Calculations on ordered Si0.5Sn0.25Ge0.25 (#115) with hybrid DFT (HSE06) (remark: doubtful: it includes the strain energy of another functional's geometry) yield an energy of mixing ΔE_mix (reference states: SiGe and SiSn, both in space group F-43m) of 41.32 meV atom⁻¹.